Crystal & Symmetry & Functional & CIE L* & a* value & Colour coordinate b* & C* (CIELAB color) \\
\hline
Al$_2$Pd$_5$Y$_2$Zr & #127 & r²SCAN & 74 & 6 & 13 & 14 \\
CoPd$_2$Ti$_3$ & #123 & r²SCAN & 72 & 5 & -1 & 6 \\
RhZnZr & #63 & r²SCAN & 73 & 5 & 0.00 & 5 \\
Ca$_3$Cu$_3$Ga & #12 & r²SCAN & 83 & -1 & 7 & 7 \\
Ir$_5$LaSi$_2$ & #71 & r²SCAN & 78 & 0.00 & 3 & 3 \\
CaMg$_2$Sr$_3$ & #123 & r²SCAN & 76 & 4 & -6 & 7 \\
OSc$_4$SnZn & #63 & r²SCAN & 75 & -1 & 6 & 6 \\
AgInSbSe$_4$ & #74 & r2SCAN+rVV10 & 65 & 0.00 & -6 & 6 \\
AuBa$_2$Ga$_4$Zn$_3$ & #115 & r²SCAN & 79 & 2 & 3 & 3 \\
S$_5$Se$_2$Y$_5$ & #12 & r²SCAN & 48 & 0.00 & -9 & 9 \\
LaMgPd$_4$Sn$_2$ & #166 & r²SCAN & 73 & 10 & 10 & 15 \\
LaSc$_3$ & #187 & r²SCAN & 83 & 1 & 1 & 1 \\
Hf5TaN6 & C2/m & r²SCAN & 95 & 0.00 & 5 & 5 \\
InScZn$_2$ & #40 & r²SCAN & 80 & 1 & 1 & 2 \\
Rb2NaMgF6 & Fm-3m & r²SCAN & 9 & -4 & -9 & 10 \\
Rh4Pd2In2C & P4/mmm & r²SCAN & 84 & 1 & 6 & 6 \\
Ru$_3$ScSn$_2$ & #164 & r²SCAN & 74 & 1 & 3 & 3 \\
LaNbRu$_2$ & #123 & r²SCAN & 80 & 0.00 & 3 & 3 \\
Ni$_2$PdY$_4$ & #122 & r²SCAN & 79 & 3 & 1 & 3 \\
PdPt2Te4 & C2/m & r²SCAN & 83 & 0.00 & 11 & 11 \\
FeRh$_2$Sc & #225 & r²SCAN & 78 & 2 & 1 & 2 \\
Y3Mg4Ag & P4/mmm & r²SCAN & 82 & 2 & 4 & 5 \\
Au4SiBi & Cmcm & r²SCAN & 84 & 0.00 & 3 & 3 \\
AgSe$_3$Te$_2$ & #139 & r2SCAN+rVV10 & 89 & 1 & -3 & 3 \\